Simulation summary

Crystal	Symmetry	Functional	Result
Hg2V3Br8	C2/m	r2SCAN+U+rVV10	average partial charge on mercury by Bader partitioning 0.05 e; average partial charge on vanadium by Bader partitioning 1.52 e; average partial charge on bromine by Bader partitioning -0.58 e
tetragonal GdCoSi3	I4mm	r2SCAN	average partial charge on gadolinium by Bader partitioning 1.56 e; average partial charge on cobalt by Bader partitioning -1.08 e; average partial charge on silicon by Bader partitioning -0.16 e
triclinic C22H19NOSe	P1	r2SCAN+rVV10	average partial charge on carbon by Bader partitioning 0.06 e; average partial charge on hydrogen by Bader partitioning 0.06 e; average partial charge on oxygen by Bader partitioning -1.18 e; average partial charge on nitrogen by Bader partitioning -1.24 e; average partial charge on selenium by Bader partitioning -0.06 e
hexagonal Mn2Ta9S6	P-62m	r2SCAN	average partial charge on manganese by Bader partitioning -1.13 e; average partial charge on tantalum by Bader partitioning 1.02 e; average partial charge on sulfur by Bader partitioning -1.15 e
alpha-K2Hg3Ge2S8	-	r2SCAN+rVV10	average partial charge on potassium by Bader partitioning 0.84 e; average partial charge on mercury by Bader partitioning 0.57 e; average partial charge on germanium by Bader partitioning 1.43 e; average partial charge on sulfur by Bader partitioning -0.78 e
orthorhombic TaFeB2	Pnma	r2SCAN	average partial charge on tantalum by Bader partitioning 1.58 e; average partial charge on iron by Bader partitioning 0.16 e; average partial charge on boron by Bader partitioning -0.87 e
tetragonal Sr2Rh3PtSn4	P-4m2	r2SCAN	average partial charge on strontium by Bader partitioning 1.43 e; average partial charge on rhodium by Bader partitioning -0.98 e; average partial charge on platinum by Bader partitioning -1.13 e; average partial charge on tin by Bader partitioning 0.31 e
rhombohedral Ca2Pd3O8	R-3m	r2SCAN	average partial charge on calcium by Bader partitioning 1.61 e; average partial charge on palladium by Bader partitioning 1.49 e; average partial charge on oxygen by Bader partitioning -0.96 e
Ba4Pb2Zn4B14O31	P1	r2SCAN	average partial charge on barium by Bader partitioning 1.69 e; average partial charge on lead by Bader partitioning 1.39 e; average partial charge on zinc by Bader partitioning 1.34 e; average partial charge on boron by Bader partitioning 2.42 e; average partial charge on oxygen by Bader partitioning -1.57 e
Pt4Cu5Ge	P-1	r2SCAN	average partial charge on platinum by Bader partitioning -0.55 e; average partial charge on copper by Bader partitioning 0.30 e; average partial charge on germanium by Bader partitioning 0.67 e
orthorhombic YSc4S5	Immm	r2SCAN	average partial charge on yttrium by Bader partitioning 1.73 e; average partial charge on scandium by Bader partitioning 1.62 e; average partial charge on sulfur by Bader partitioning -1.64 e
Ba4Mn3ThO12	R-3m	r2SCAN+U	average partial charge on barium by Bader partitioning 1.61 e; average partial charge on manganese by Bader partitioning 1.96 e; average partial charge on thorium by Bader partitioning 2.68 e; average partial charge on oxygen by Bader partitioning -1.25 e
tetragonal WPd2Au	P4/mmm	r2SCAN	average partial charge on tungsten by Bader partitioning 0.80 e; average partial charge on palladium by Bader partitioning -0.31 e; average partial charge on gold by Bader partitioning -0.17 e
C12H16CdN2O10	P-1	r2SCAN+rVV10	average partial charge on nitrogen by Bader partitioning -1.35 e; average partial charge on hydrogen by Bader partitioning 0.45 e; average partial charge on cadmium by Bader partitioning 1.38 e; average partial charge on carbon by Bader partitioning 0.57 e; average partial charge on oxygen by Bader partitioning -1.26 e
tetragonal Cu2HgMnS4	I-42m	r2SCAN	average partial charge on copper by Bader partitioning 0.64 e; average partial charge on mercury by Bader partitioning 0.58 e; average partial charge on manganese by Bader partitioning 1.23 e; average partial charge on sulfur by Bader partitioning -0.77 e
BaLaPd2Sn4	Amm2	r2SCAN	average partial charge on barium by Bader partitioning 1.25 e; average partial charge on lanthanum by Bader partitioning 1.55 e; average partial charge on palladium by Bader partitioning -0.95 e; average partial charge on tin by Bader partitioning -0.22 e
monoclinic KNb13O33	C2/m	r2SCAN	average partial charge on potassium by Bader partitioning 0.88 e; average partial charge on niobium by Bader partitioning 2.89 e; average partial charge on oxygen by Bader partitioning -1.16 e
MnAuSn	F-43m	r2SCAN	average partial charge on manganese by Bader partitioning 0.92 e; average partial charge on gold by Bader partitioning -1.34 e; average partial charge on tin by Bader partitioning 0.42 e
orthorhombic Mg2Co	Fddd	r2SCAN	average partial charge on magnesium by Bader partitioning 1.39 e; average partial charge on cobalt by Bader partitioning -2.78 e
tetragonal Ba2Pd3PtSb4	P-4m2	r2SCAN	average partial charge on barium by Bader partitioning 1.30 e; average partial charge on palladium by Bader partitioning -0.60 e; average partial charge on platinum by Bader partitioning -0.91 e; average partial charge on antimony by Bader partitioning 0.02 e
monoclinic Ca6PtAg3	P2_1/m	r2SCAN	average partial charge on calcium by Bader partitioning 1.27 e; average partial charge on platinum by Bader partitioning -2.29 e; average partial charge on silver by Bader partitioning -1.77 e
monoclinic ZrPd2Zn2	C2/m	r2SCAN	average partial charge on zirconium by Bader partitioning 1.63 e; average partial charge on palladium by Bader partitioning -0.82 e; average partial charge on zinc by Bader partitioning 0.01 e
orthorhombic MgAg3Zn4	Immm	r2SCAN	average partial charge on magnesium by Bader partitioning 1.58 e; average partial charge on silver by Bader partitioning -0.60 e; average partial charge on zinc by Bader partitioning 0.05 e
tetragonal BaCoSn	P4/nmm	r2SCAN+rVV10	average partial charge on barium by Bader partitioning 1.10 e; average partial charge on cobalt by Bader partitioning -0.22 e; average partial charge on tin by Bader partitioning -0.88 e
CsKGa2Cl8	R-3	r2SCAN+rVV10	average partial charge on cesium by Bader partitioning 0.89 e; average partial charge on potassium by Bader partitioning 0.88 e; average partial charge on gallium by Bader partitioning 1.65 e; average partial charge on chlorine by Bader partitioning -0.63 e
tetragonal MgIrIn4	I4/mcm	r2SCAN	average partial charge on magnesium by Bader partitioning 1.57 e; average partial charge on iridium by Bader partitioning -1.83 e; average partial charge on indium by Bader partitioning 0.07 e
tetragonal Y2Ni3IrAs4	P-4m2	r2SCAN	average partial charge on yttrium by Bader partitioning 1.77 e; average partial charge on nickel by Bader partitioning -0.18 e; average partial charge on iridium by Bader partitioning -0.90 e; average partial charge on arsenic by Bader partitioning -0.53 e
Ag2Ni2PtO6	C2/m	r2SCAN+U	average partial charge on silver by Bader partitioning 0.79 e; average partial charge on nickel by Bader partitioning 1.35 e; average partial charge on platinum by Bader partitioning 1.65 e; average partial charge on oxygen by Bader partitioning -0.99 e
Y3HfAl8	R3m	r2SCAN	average partial charge on yttrium by Bader partitioning 1.38 e; average partial charge on hafnium by Bader partitioning 0.86 e; average partial charge on aluminum by Bader partitioning -0.63 e
rhombohedral La7BiBr12	R-3m	r2SCAN+rVV10	average partial charge on lanthanum by Bader partitioning 1.46 e; average partial charge on bismuth by Bader partitioning -1.44 e; average partial charge on bromine by Bader partitioning -0.73 e
orthorhombic CuVO4	Imma	r2SCAN+rVV10	average partial charge on copper by Bader partitioning 1.41 e; average partial charge on vanadium by Bader partitioning 2.29 e; average partial charge on oxygen by Bader partitioning -0.93 e
tetragonal ZrNiAg	P4/nmm	r2SCAN	average partial charge on zirconium by Bader partitioning 1.54 e; average partial charge on nickel by Bader partitioning -0.91 e; average partial charge on silver by Bader partitioning -0.63 e